First-principles data

We ran HSE06 on Sn replacing Ge in argutite (GeO2) (uncharged) and found that its d(Sn–O) for the 4 closest O atoms is 2.00 angstrom, its spring constant along the Sn–O axis for each of the 4 nearest O atoms is 12.4 eV/Å², its d(Sn–O) for the 5th–6th nearest O atoms is 2.01 angstrom and its bond-stretching force constant k between Sn and its 5th through 6th closest O atoms is 11.1 eV/Å².

When the formation of Rh(1,5-COD)* and cyclo[CCHCHCHCH]* from Rh(cyclo[CCHCHCHCH])(1,5-COD)* on Rh(111) (cod: 1,5-cyclooctadiene) is calculated with RPBE//rev-vdW-DF2, the energy barrier for the surface reaction from the adsorbed initial state is 0.54 eV.

When the reaction C2H2(g) → C2H2* (addition to dangling bonds; one C atom bonds to each site) at the two atoms of one dimer (bare Si and bare Si) on Si(001)-(2×1) with all other surface sites capped by H (2.36 nm² surface cell) is calculated with RPBE//r2SCAN+rVV10 (remark: not checked against measurements), the ΔE_ads before reaction (negative if bound) is -0.04 eV and the reaction energy relative to the separated reactants is -2.48 eV.

We ran a collision-limit estimate on CCSD(T)//PBE0-D3(BJ) on the gas-phase reaction Zr(NEtMe)(OMe)3 → Zr(NEtMe)(OMe)2 + OMe (remark: not checked against measurements) and found that its log10 of the upper limit to the high-pressure-limit rate constant (s⁻¹) at 200 °C is -32.8, its log10 of the upper limit to the high-pressure-limit rate constant (s⁻¹) at 300 °C is -23.6 and its log10 of the upper limit to the high-pressure-limit rate constant (s⁻¹) at 400 °C is -17.2.